With r2SCAN ΔSCF on r2SCAN+rVV10 geometries, we obtain for an N atom (bonded to 2 C and Si) of intact adsorbed (di-sec-butylamino)silane on Cu(111) (clean surface) (θ = 1.14 nm⁻²) (remark: its lab check passed, but had no case like this) a core-level N 1s binding energy (from the Fermi level, calibrated to one measured line) of 398.13 eV.
With HSE06 ΔSCF on r2SCAN+rVV10 geometries, we obtain for a surface N atom (bonded to 3 Al, and to C of the adsorbate; 0.1 Å below the adsorbate-free surface's top heavy atom) beside intact adsorbed CoCp(CO)2 on bare AlN(10-10) (coverage 1.08 per nm²) (remark: its lab check passed, but had no case like this) a core-level N 1s binding energy (from the vacuum level of the adsorbate-free surface, calibrated to one measured line) of 402.53 eV and a core-level N 1s binding-energy shift (relative to the substrate's own line) of 1.41 eV.
Calculations on an N atom (bonded to 2 C and Si) of intact adsorbed SiH3(NiPr2) on bare monoclinic ZrO2(-111) (coverage 0.75 per nm²) with r2SCAN ΔSCF on r2SCAN+rVV10 geometries (remark: its lab check passed, but had no case like this) yield a core-level N 1s binding energy (from the vacuum level of the adsorbate-free surface, calibrated to one measured line) of 402.91 eV.
With r2SCAN ΔSCF on r2SCAN+rVV10 geometries, we obtain for an N atom (in C4H12HfN2; bonded to 2 C and Hf, and to Ti of the surface) of the adsorbed product of the step Hf(NMe2)3* → Hf(NMe2)2* + NMe2* (earlier: Hf(NMe2)4 dissociates at its bond to NMe2) on pristine (101) facet of anatase TiO$_{2}$ (θ = 0.86 nm⁻²) (remark: its lab check passed, but had no case like this; the product may have lower forms) a core-level N 1s binding energy (from the vacuum level of the adsorbate-free surface, calibrated to one measured line) of 403.32 eV.